Simulation summary

formula & case & functional & remark & result \\
\hline
OH-terminated a-SiO2, 4.1 OH/nm² & etch step (*O)2SiF2 + HF(g) + NH3(g) → (*O)SiF3 + *OH + NH3(g) (HF breaking the Si-O back bond, with NH3 as the proton's relay; once the site has reacted with 1 HF), starting geometry around one Si atom: Si-F bonds of 1.57 and 1.58 Å, Si-O bonds of 1.59 and 1.61 Å, in a cell of 1.45 nm² & transition-state theory on ωB97M-V//r2SCAN+rVV10 with a CCSD(T) cluster correction & r2SCAN+rVV10 missed its lab check on barriers; a higher saddle may lie on the way; one patch of a glass that a learned potential made; one site of one small amorphous model; the products lie above the transition state; the surface is metastable, as it has a lower form & log10 of the unimolecular rate constant in s⁻¹ at 25 °C, adsorbed state to transition state 2.4; log10 of the unimolecular rate constant in s⁻¹ at 250 °C, adsorbed state to transition state 6.6; log10 of the unimolecular rate constant in s⁻¹ at 600 °C, adsorbed state to transition state 8.9 \\
one In atom on free-standing monolayer 1H-TaS2 with O in place of one S of the upper face & where it lands from below & rev-vdW-DF2 & the same calculation in r2SCAN+rVV10 missed its lab check & z (mid-plane of the sheet = 0) -3.77 Å \\